Calculated properties

BaY3Pd (space group Pm-3m) by DFT-LDA (remark: doubtful) -> density of states within about 0.2 eV of the Fermi level 1.453 states/eV per atom
In2Ga2PAs3 (space group P3m1), at 4 GPa by HSE -> calculated band gap 0.74 eV
tetragonal Nb-Ru-Ni-Al compound NbRuNiAl (space group I-4m2), P = 2 GPa by PET-OMat-S (machine-learned potential) -> lowest optical phonon at the zone centre (negative if imaginary) 155.0 cm⁻¹
rock-salt CsF (space group Fm-3m), +0.8% uniaxial strain along [001] by rSCAN (remark: doubtful) -> hole mass (harmonic mean over directions) 1.943 m_e
orthorhombic WSi2C3 (space group Imm2), +0.75% uniaxial strain parallel to [001] by GGA-PBEsol -> lowest optical phonon at the zone centre (negative if imaginary) 168.8 cm⁻¹
rhombohedral cadmium zinc telluride CdZn6Te7 (space group R3m) by PET-OMAD-S (machine-learned potential) -> shear modulus (Hill average) 21.13 GPa, Young's modulus (Hill average) 55.18 GPa, elastic constant C11 79.45 GPa, elastic constant C12 32.87 GPa, elastic constant C13 28.47 GPa, elastic constant C33 87.24 GPa
tetragonal magnesium selenide (space group P4_2/mnm), (100) biaxial strain, ε = +0.8% by GW (G0W0 from HSE06) -> calculated band gap 4.53 eV; vs experiment: unstrained MgSe (zinc blende, F-43m): band gap 4.05 eV (300 K)
Hg2Zn3S2Te3 (space group R3m), -0.5% biaxial strain in the (10-10) plane by GGA-PBEsol -> energy relative to the unstrained cell 0.295 meV/atom, mean in-plane stress, positive in tension -0.383 GPa
tetragonal Mg-Hf-In compound Mg2HfIn (space group P4/mmm) by r²SCAN -> density of states within about 0.2 eV of the Fermi level 0.401 states/eV per atom, mean Fermi velocity 5.575 10⁵ m/s, Drude plasma energy (mean over directions) 4.331 eV, Drude plasma energy (in the basal plane) 4.359 eV, Drude plasma energy (along c) 4.275 eV, resistivity times mean free path, ρλ (mean over directions) 17.73 10⁻¹⁶ Ω m²
monoclinic Cs2Au2Te5Se (space group C2) by HSE (remark: doubtful: it includes the strain energy of another functional's geometry) -> energy of mixing from CsAuSe3 and CsAuTe3 in the C2/c structure 6.825 meV/atom
tetragonal vanadium tungsten molybdenum silicide VWMo2Si8 (space group P4/mmm) by GGA-PBEsol -> bulk modulus 214 GPa
rhombohedral titanium palladium nitride Ti2PdN (space group R-3m) by r2SCAN+rVV10 -> formation energy -1.30 eV/atom